{"formula": "clean (110) facet of W", "case": "reaction [C2H5O]* + HfCl4 → Cl* + [C2H5O]HfCl3 at a full inhibitor layer of (3-aminopropyl)triethoxysilane (bound by APTES → SiC7H18NO2* + C2H5O*; 1.3 per nm²), 1.48 nm² periodic slab model", "xc": "r2SCAN+rVV10", "remark": "the reference layer relaxed to a lower form", "reacting Hf-O distance at the transition state [Å]": 3.11, "reacting Hf-Cl distance at the transition state [Å]": 2.37, "reacting Cl-W distance at the transition state [Å]": 3.11}